Computed values

| Compound | Space group | Case | Theory | Remark | Result |
|---|---|---|---|---|---|
| C20H10N2 | P-1 | at 1.5 GPa | r2SCAN+D4 | doubtful: the cell isn't fully relaxed | reciprocal of the direction-averaged inverse hole effective mass 2.496 m_e |
| cubic NbCoCu4 | F-43m | - | DFT (PBEsol) | - | atomic volume 12.1 Å^3/atom |